Computed values

polar orthorhombic (Pca21) Hf0.5Zr0.5O2 with La on 6.25% of the cation sites and compensating vacancies on 1.56% of the O sites, (001) film at +1% biaxial strain, one quasi-random Hf15Zr15La2O63 cell
functional: r²SCAN+rVV10
effective coordination of La atoms: 6.6
average first-shell bond length of La: 2.401 Å
effective coordination of Hf atoms: 6.6
average first-shell bond length of Hf: 2.139 Å
effective coordination of Zr atoms: 6.5
average first-shell bond length of Zr: 2.146 Å

ZrO<sub>2</sub>:La (6.25 cat%) in the monoclinic P21/c phase with compensating V_O on 1.56% of sites, clamped to the polar phase's (001) plane at +2% biaxial strain, in its own lowest orientation, one quasi-random Zr30La2O63 cell
functional: r²SCAN+rVV10
effective coordination of La atoms: 6.1
average first-shell bond length of La: 2.360 Å
effective coordination of Zr atoms: 6.5
average first-shell bond length of Zr: 2.139 Å
effective coordination of O atoms: 3.3
average first-shell bond length of O: 2.147 Å